Computed values

When K4Cr5O10 in R-3m is calculated with DFT (r2SCAN), the density is 4.27 g/cm³, the energy above competing phases is 85 meV/atom, the cohesive energy is 4.71 eV/atom and the states at Fermi level is 0.24 per eV per atom.
We ran hybrid DFT (HSE06) on CsLuI<sub>3</sub> in P6<sub>3</sub>/mmc, No. 194 and found that its density is 5.18 g/cm³ and its energy above competing phases is 103 meV/atom.
When YCl<sub>2</sub>F in P6<sub>3</sub>/mmc, No. 194 is calculated with r²SCAN+rVV10, the density is 3.52 g/cm³, the energy above competing phases is 16 meV/atom and the cohesive energy is 5.24 eV/atom.
When potassium hexachlorotechnetate(IV) in Fm-3m, No. 225 is calculated with r²SCAN+rVV10, the density is 2.82 g/cm³, the energy above competing phases is -118 meV/atom and the cohesive energy is 3.53 eV/atom.
When CdNiF<sub>6</sub> in R-3, No. 148 is calculated with r²SCAN+rVV10, the density is 4.31 g/cm³, the energy above competing phases is 67 meV/atom and the cohesive energy is 3.43 eV/atom.
When La<sub>2</sub>FeAlO<sub>6</sub> in P2<sub>1</sub>/c, No. 14 is calculated with r²SCAN+U, the density is 6.55 g/cm³ and the energy above competing phases is 20 meV/atom.
We ran DFT (r2SCAN) on KGaH<sub>2</sub> in Cmcm, No. 63 and found that its density is 2.56 g/cm³, its energy above competing phases is -49 meV/atom and its cohesive energy is 2.40 eV/atom.
We ran r²SCAN+U on LiFe5O8 in F-43m and found that its density is 4.64 g/cm³. As measured, LiFe5O8 (inverse spinel) has a density of 4.752 g/cm³.